DFT results

Formula, Space group, Case, Theory, Remark, Result
reaction Ru(CH3C(O)CC(CH3)O)(acac)(CO)2* → Ru(acac)(CO)2* + CH3C(O)CC(CH3)O* on Al-terminated RuAl(100), -, acac: acetylacetonate, r2SCAN+rVV10//rev-vdW-DF2, "the same calculation in rev-vdW-DF2 missed its lab check; a bond is so stretched that an adsorbate may be little more than its pieces; the barrier may be too low, as DFT didn't follow the whole path", activation barrier from the adsorbed reactant 0.73 eV
pristine (0001) facet of α-Al₂O₃, -, "etch step *OH + *OH → *O + H2O(g) (H2O forming from OH and a neighbouring OH; once the site has reacted with 2 HBr), in-plane cell area of 1.37 nm²", transition-state theory on RPBE//r2SCAN+rVV10, not checked against measurements; the initial surface may have a lower form; the products lie above the transition state, log10 of the rate constant of crossing the barrier in s⁻¹ (25 °C) -5.2; log10 of the rate constant of crossing the barrier in s⁻¹ (250 °C) 2.9; log10 of the rate constant of crossing the barrier in s⁻¹ (600 °C) 7.2
O diffusing along the Σ11 (113)[11̄0] STGB of fcc Rh, -, -, r²SCAN, this method missed its lab check, energy of the substitutional O above the most stable state of O there 0.51 eV; energy of the interstitial O above the most stable state of O there 0.00 eV
bare W(110), -, "Cl atom (bonded to 3 W of the surface; one of 3 alike) of reacted Si2Cl6 (split into ClSi (on W), Cl2Si (on W) and 3 × Cl (on W)), coverage 0.88 per nm²", RPBE ΔSCF on r2SCAN+rVV10 geometries, "its lab check passed, but had no case like this; other products may be lower", "core-level Cl 2p3/2 binding energy (from the Fermi level, calibrated to one measured line) 199.65 eV"
gaseous Ir(C2H4)⁻, -, "singlet, anion of: (ethylene)iridium", ωB97X-D3(BJ), a ground state's spin is unsure, zero-point energy 1.417 eV; lowest harmonic wavenumber 510 cm-1; highest harmonic wavenumber 3093 cm-1
B2 nickel monoaluminide, Pm3̄m, Y replacing Ni (YNi), PBEsol, not checked against measurements, relaxation volume 20.7 Å³; slope of the formation energy with tensile biaxial strain in the (001) plane -155 meV/%; slope of the formation energy with tensile strain under uniaxial stress along [100] -47 meV/%
the reaction AlBrI* → AlI* + Br* on Al-terminated Al3Ti(110), -, -, RPBE//rev-vdW-DF2, this method puts whole depositions too far uphill, reaction energy (each species adsorbed separately) 0.25 eV
SiClI₃ adsorbed on the Si-terminated (101̄1) surface of hexagonal MoSi₂, -, -, optB88-vdW//rev-vdW-DF2, the same calculation in rev-vdW-DF2 missed its lab check, "adsorption energy (negative if bound) -0.85 eV; formation energy (against HCl(g), SiH4(g), HI(g) and H2(g)) -3.68 eV"
Σ21 (541)[-111] symmetric tilt grain boundary in CsCl-type IrAl, -, -, PBEsol with spin–orbit coupling + Landauer transport, the same calculation in r2SCAN missed its lab check on pure metals' clean boundaries; may not be converged, specific resistance 9.22 fΩ m²; mean electron reflection probability 73.9 %; Landauer conductance per area 0.08015 ×10¹⁵ S/m²
gas-phase dissociative ionization e⁻ + GaMe(OMe)2 → GaMe(OMe)⁺ + OCH3 + 2 e⁻, -, -, B2GP-PLYP-D3(BJ)//ωB97X-D3(BJ), not checked against measurements, thermochemical threshold energy at 0 K 10.42 eV
CH₂NH₂* → CHNH₂* + H* on the N-terminated ε-TaN(101̄1) surface, -, -, optB88-vdW//rev-vdW-DF2, not checked against measurements, reaction energy (each species adsorbed separately) -0.56 eV
amorphous SiOCN containing 11 atomic percent hydrogen (modeled as Si₄₀O₄₀N₁₈C₁₀H₁₄), -, "one NO molecule, at the bottleneck of one simulation cell, centered 1.88 Å from the nearest atom of the unperturbed glass, shortest guest–host contact N···H 2.02 Å", PBE0-D3(BJ) on r2SCAN+rVV10 geometries, not checked against measurements; the glass is a bond-switching model; the search can miss sites where the gas takes an electron or reacts; the gas only turns or shifts at the saddle, "barrier to permeation (highest point of the easiest path through the glass, relative to the free gas) 0.08 eV; barrier to diffusion (highest point of the easiest path through the glass, relative to the lowest site) 0.39 eV"
polar orthorhombic (Pca21) Hf0.75Zr0.25O2 with uncompensated vacancies on 4.69% of the O sites, -, "stress-free, one quasi-random Hf24Zr8O61 cell", PBEsol, not checked against measurements, mean static permittivity (at fixed strain) 24.1; mean optical permittivity 6.08; static permittivity along the long axis a (at fixed strain) 21.0; static permittivity along b (at fixed strain) 26.2; static permittivity along the polar axis c (at fixed strain) 25.1
amorphous indium gallium zinc oxide with an atomic ratio of In:Ga:Zn = 1:3:2, -, "Ga atom (bonded to 4 O; 3.88 Å from the defect) at interstitial H (charge -1; as H on metal; nearest metals Zn at 1.7 Å, In at 1.8 Å, Ga at 2.8 Å, In at 3.2 Å and Zn at 3.2 Å)", HSE06 on r2SCAN geometries, such values missed their lab check; a learned potential made the glass; the structure isn't a minimum in HSE06; usually not the lowest form at this charge, quadrupole coupling C_Q of ⁷¹Ga 17.7 MHz
bixbyite-type In₂O₃(111) with 5.1 HCl per nm² adsorbed on the clean surface, -, cell area 1.78 nm², r2SCAN+rVV10, "a rebuilt layer, which a real surface needn't reach; from a provisional projection", mean Cl-In ICOHP (added Cl bonded to 2 In) -3.15 eV; mean Cl-In bond order ICOBI (added Cl bonded to 2 In) 0.43
gaseous MoO2(OMe), -, name: methoxodioxomolybdenum, binary-encounter-Bethe (BEB) theory on Hartree-Fock orbitals with an ωB97M-V threshold, not checked against measurements; Hartree-Fock's electronic state may differ from DFT's, peak total electron-impact ionization cross section 10.4 Å²; electron energy at the peak of the ionization cross section 93 eV